Computed values

- p(2×2)-O/Ir(111) (0.25 ML, fcc hollow), surface Ir atom (bonded to H and 9 Ir; 1.2 Å below the adsorbate-free surface's top heavy atom) beside the adsorbed product of the step Pt(MeCp)Me3 → C9H15Pt* + H* (Pt(MeCp)Me3 dissociates at a C-H bond of the ring's methyl), surface coverage 0.98 nm⁻²: r2SCAN ΔSCF on r2SCAN+rVV10 geometries (remark: its lab check passed, but had no case like this; the product may have lower forms) Ir 4f7/2 binding energy (referenced to the Fermi level, calibrated to one measured line) 60.43 eV, XPS chemical shift of Ir 4f7/2 from the substrate component -0.38 eV, initial-state term of ΔEB(Ir 4f7/2) relative to the substrate line -0.57 eV, Ir 4f7/2 final-state shift vs. the substrate line 0.19 eV